Calculated properties

[r2SCAN+rVV10] FrAgCl4 (C2/c, #15): electric field gradient Vzz at Fr = 7.45 ×10²¹ V/m², ηQ(Fr) = 0.03, electric field gradient Vzz at Ag = -8.17 ×10²¹ V/m², ηQ(Ag) = 0.09
[DFT-r2SCAN] CuAuZn2 (Pmmn, #59): DOS at the Fermi level = 0.26 per eV per atom